DFT (PBEsol) gives B2 LuAu (Pm-3m, #221) a density of states within about 0.2 eV of the Fermi level of 0.483 states/eV per atom, a mean Fermi velocity of 7.157 10⁵ m/s, a shear modulus (Hill average) of 40.34 GPa, a Young's modulus (Hill average) of 107.7 GPa, an elastic constant C11 of 149.8 GPa and an elastic constant C12 of 88.01 GPa.